wurtzite Al0.75Sc0.25N containing 25 at.% gallium relative to total cations, zero stress, one Al24Sc12Ga12N48 SQS supercell, best unconstrained minimum-energy path found for switching 48 f.u.; r2SCAN+rVV10; VTS per cation 23.23 Å³; c/a (TS) 1.553; theoretical bandgap energy (at the transition state) 3.24 eV
wurtzite AlN with In on 16.7% of the cation sites and Gd on 16.7% of the cation sites, stress-free, one quasi-random Al32In8Gd8N48 cell; r2SCAN+rVV10; cell volume normalised by the number of cation sites 24.58 Å³; ratio of the c to the a lattice parameter 1.588; mean wurtzite internal parameter u 0.3840
wurtzite AlN containing 16.7 at.% yttrium relative to total cations, (0001) film, biaxial strain ε = -1%, one Al40Y8N48 quasirandom cell, lowest-lying unconstrained +P to −P path found, 48 f.u.; r2SCAN+rVV10; VTS per cation 22.80 Å³; c/a (TS) 1.620; theoretical bandgap energy (at the transition state) 3.63 eV
tetragonal (P42/nmc) Hf0.5Zr0.5O2 with Gd on 18.8% of the cation sites and compensating vacancies on 4.69% of the O sites, stress-free, one quasi-random Hf13Zr13Gd6O61 cell; r2SCAN+rVV10 (remark: the tetragonal cell is distorted, and is tetragonal only on average; nearer to cubic than to tetragonal); cell volume normalised by the number of cation sites 34.12 Å³
ZrO2 (Pca2₁) doped with Sn at 3.12% of the cation sublattice, fully relaxed, single Zr31SnO64 SQS; r2SCAN+rVV10; cell volume normalised by the number of cation sites 33.89 Å³; average anion off-centering along the polar direction, relative to the fluorite sites 0.285 Å
wurtzite AlN with Sc on 41.7% of the cation sites, with the dopants filling adjacent basal planes in turn, stress-free, Al28Sc20N48 cell, uniform polarization reversal through the layered hexagonal structure; r2SCAN+rVV10; VTS per cation 23.11 Å³; c/a (TS) 1.349; theoretical bandgap energy (at the transition state) 2.88 eV
polar orthorhombic (Pca21) ZrO2 with Al on 3.12% of the cation sites, Y on 3.12% of the cation sites and compensating vacancies on 1.56% of the O sites, stress-free, one quasi-random Zr30AlYO63 cell; r2SCAN+rVV10; cell volume normalised by the number of cation sites 34.09 Å³; average anion off-centering along the polar direction, relative to the fluorite sites 0.250 Å
tetragonal ZrO2 (P42/nmc), σ = 0; r2SCAN+rVV10; cell volume normalised by the number of cation sites 33.58 Å³
HfO2 (polar orthorhombic Pca2₁) doped with Ba on 3.12% of the cation sublattice and charge-balanced by vacancies on 1.56% of O sites, epitaxial constraint: polar phase (111), biaxial strain +1%, orientation of lowest energy for this phase, 1 SQS, Hf31BaO63; r2SCAN+rVV10; cell volume normalised by the number of cation sites 33.80 Å³; mean of the two in-plane normal stresses (positive in tension) 3.4 GPa
polar orthorhombic (Pca21) Hf0.5Zr0.5O2 with Er on 12.5% of the cation sites and compensating vacancies on 3.12% of the O sites, stress-free, one quasi-random Hf14Zr14Er4O62 cell, uniform polarization reversal with the polar and spacer layers swapping roles; r2SCAN+rVV10 (remark: 4f levels left out); VTS per cation 34.20 Å³; theoretical bandgap energy (at the transition state) 4.13 eV
wurtzite GaN containing 8.33 at.% yttrium relative to total cations, biaxially strained (-2%) (0001) film, single Ga44Y4N48 SQS, coherent polarization reversal through the layered hexagonal phase; r2SCAN+rVV10; VTS per cation 24.27 Å³; c/a (TS) 1.765; theoretical bandgap energy (at the transition state) 2.20 eV
Yb-substituted AlN in the layered hexagonal phase, kept flat, with Yb at 16.7% cation-site occupancy, fully relaxed, single Al40Yb8N48 SQS; r2SCAN+rVV10; cell volume normalised by the number of cation sites 21.50 Å³; ratio of the c to the a lattice parameter 1.278